DFT results

We ran PBEsol + Landauer transport on Sc segregated at the fcc Cu Σ5 (310)[001] symmetric tilt GB (taking the place of copper atoms, 2.47 solute atoms per square nanometre) (remark: the same calculation in r2SCAN missed its lab check on pure metals' clean boundaries; may not be converged) and found that its solute contribution to the specific grain boundary resistance is 0.156 fΩ m², its AR is 0.307 fΩ m², its mean probability of electron backscattering at the interface is 26.1 % and its Landauer G/A is 0.8483 ×10¹⁵ S/m².
We ran LAK + Landauer transport on the Σ5 (310)[001] symmetric tilt GB in CsCl-type RuAl with Ti on Al sites (GB solute coverage = 3.55 atoms nm⁻²) (remark: the same calculation in r2SCAN missed its lab check on pure metals' clean boundaries; the solute hardly binds there; the solute's site lies off the boundary plane; may not be converged) and found that its solute contribution to the specific grain boundary resistance is 0.14 fΩ m², its AR is 2.71 fΩ m², its mean probability of electron backscattering at the interface is 77.9 % and its Landauer G/A is 0.2874 ×10¹⁵ S/m².
When the S-on-Si substitutional defect at a C11b MoSi2 (112)/[1-10] symmetric tilt boundary (GB solute coverage = 1.22 atoms nm⁻²) is calculated with r2SCAN + Landauer transport (remark: this method missed its lab check on pure metals' clean boundaries; the functionals differ widely on the added resistance; may not be converged; sensitive to the cell, as the crystal has few channels), the solute contribution to the specific grain boundary resistance is 0.6 fΩ m², the AR is 15.5 fΩ m², the mean probability of electron backscattering at the interface is 66.7 % and the Landauer G/A is 0.04319 ×10¹⁵ S/m².
When N at the grain boundary of a Σ7 (321)[-111] symmetric tilt bicrystal of bcc Mo (interstitial solute, N/A = 5.38 nm⁻²) is calculated with PBEsol + Landauer transport (remark: the same calculation in r2SCAN missed its lab check on pure metals' clean boundaries; the solute changed the boundary's structure; may not be converged), the solute contribution to the specific grain boundary resistance is 0.3 fΩ m², the AR is 1.04 fΩ m², the mean probability of electron backscattering at the interface is 56.2 % and the Landauer G/A is 0.5404 ×10¹⁵ S/m².
When interstitial O at the asymmetric 53° GB in hexagonal close-packed Ru with boundary planes (12 -10 -2 3)/(-4 -6 10 13) (site at rank 65 of 161 in descending stability according to a machine-learned interatomic potential, solute atoms per area 0.77 nm⁻²) is calculated with LAK + Landauer transport (remark: the same calculation in r2SCAN missed its lab check on pure metals' clean boundaries), the solute contribution to the specific grain boundary resistance is 0.069 fΩ m², the AR is 0.864 fΩ m², the averaged electron reflection probability from the (12 -10 -2 3)-oriented grain is 54.4 %, the averaged electron reflection probability from the (-4 -6 10 13)-oriented grain is 61.3 % and the Landauer G/A is 0.6696 ×10¹⁵ S/m².
When B at the Σ5 (310)[001] symmetric tilt grain boundary in fcc Ir (interstitial, 4.28 solute atoms per nm²) is calculated with LAK + Landauer transport (remark: the same calculation in r2SCAN missed its lab check on pure metals' clean boundaries; may not be converged), the solute contribution to the specific grain boundary resistance is -0.027 fΩ m², the AR is 0.792 fΩ m², the mean probability of electron backscattering at the interface is 61.5 % and the Landauer G/A is 0.7760 ×10¹⁵ S/m².
We ran PBEsol + Landauer transport on interstitial O at the Σ9(221)[1-10] STGB in CsCl-type NiAl (GB solute coverage = 1.35 atoms nm⁻²) (remark: the same calculation in r2SCAN missed its lab check on pure metals' clean boundaries; a lower structure may exist; may not be converged) and found that its solute contribution to the specific grain boundary resistance is 0.040 fΩ m², its AR is 1.10 fΩ m², its mean probability of electron backscattering at the interface is 54.0 % and its Landauer G/A is 0.4898 ×10¹⁵ S/m².
When Cl substituting for Si at the Σ11 (113)[1-10] symmetric tilt grain boundary in fluorite CoSi2 (1.07 solute atoms per nm²) is calculated with LAK + Landauer transport (remark: the same calculation in r2SCAN missed its lab check on pure metals' clean boundaries; may not be converged), the solute contribution to the specific grain boundary resistance is 0.16 fΩ m², the AR is 2.22 fΩ m², the mean probability of electron backscattering at the interface is 63.8 % and the Landauer G/A is 0.2871 ×10¹⁵ S/m².
When Sc on the Al site at the Σ5 (310)[001] symmetric tilt grain boundary of L1_2 Al3Sc (GB solute coverage = 1.89 atoms nm⁻²) is calculated with PBEsol + Landauer transport (remark: the same calculation in r2SCAN missed its lab check on pure metals' clean boundaries; may not be converged), the solute contribution to the specific grain boundary resistance is 0.17 fΩ m², the AR is 1.93 fΩ m², the mean probability of electron backscattering at the interface is 52.9 % and the Landauer G/A is 0.2738 ×10¹⁵ S/m².
When Si at the Σ11 [1-10] symmetric tilt grain boundary with (113) boundary plane in fcc Rh (taking the place of rhodium atoms, 8.35 solute atoms per square nanometre) is calculated with r2SCAN + Landauer transport (remark: this method missed its lab check on pure metals' clean boundaries; the solute changed the boundary's structure; may not be converged), the solute contribution to the specific grain boundary resistance is 0.332 fΩ m², the AR is 0.526 fΩ m², the mean probability of electron backscattering at the interface is 55.3 % and the Landauer G/A is 1.052 ×10¹⁵ S/m².
We ran PBEsol + Landauer transport on interstitial B solute at the θ-CuAl2 symmetric tilt grain boundary with boundary plane (101) and tilt axis [010] (GB solute coverage = 4.34 atoms nm⁻²) (remark: the same calculation in r2SCAN missed its lab check on pure metals' clean boundaries; a lower structure of the clean boundary exists; the solute changed the boundary's structure; may not be converged) and found that its solute contribution to the specific grain boundary resistance is 0.247 fΩ m², its AR is 0.885 fΩ m², its mean probability of electron backscattering at the interface is 47.3 % and its Landauer G/A is 0.5342 ×10¹⁵ S/m².
When Al substituting for Ti at the (113) twin boundary in C54 TiSi2 (1.4 solute atoms nm⁻², cell setting with a shortest and c longest) is calculated with PBEsol + Landauer transport (remark: the same calculation in r2SCAN missed its lab check on pure metals' clean boundaries; may not be converged), the solute contribution to the specific grain boundary resistance is 0.25 fΩ m², the AR is 1.91 fΩ m², the mean probability of electron backscattering at the interface is 53.4 % and the Landauer G/A is 0.2799 ×10¹⁵ S/m².
When the Al-substituted (Ir site) asymmetric 52.2° Σ75 (3 -4 0)/(2 -11 10) boundary in IrAl (CsCl type) (antisite coverage 2.98 atoms/nm², most stable arrangement identified) is calculated with r2SCAN + Landauer transport (remark: this method missed its lab check on pure metals' clean boundaries; includes any change in the boundary's own structure; a lower structure may exist; may not be converged), the solute contribution to the specific grain boundary resistance is -0.080 fΩ m².